Calculated properties

HSE06 + one-dimensional multiphonon theory predicts that titanium-site chromium in anatase TiO2 (total magnetic moment 1 μB for q = +1 and 2 μB for q = 0) (remark: other routes probably dominate; such values missed their lab check badly, and real capture can be far faster) has an electron-capture cross section of the +1 charge state at room temperature, direct multiphonon process of 1.8e-18 cm², an electron-capture cross section of the +1 charge state at 150 K, direct multiphonon process of 1.3e-18 cm², an electron-capture cross section of the +1 charge state at 450 K, direct multiphonon process of 3.6e-18 cm², a nonradiative electron capture coefficient at room temperature, direct multiphonon emission, for a center initially in charge state +1 of 2.3e-11 cm³/s and an activation energy of the electron capture cross-section near 300 K, charge state +1 of 0.03 eV.
r²SCAN + one-dimensional multiphonon theory with HSE06 coupling gives interstitial Ni in monoclinic HfO2 in P21/c (net spin 0 μB at charge +2 and 1 μB at charge +1) (remark: the host also self-traps holes; such values missed their lab check badly, and real capture can be far faster) a direct multiphonon hole capture cross-section at room temperature, charge state +1 of 5.2e-20 cm².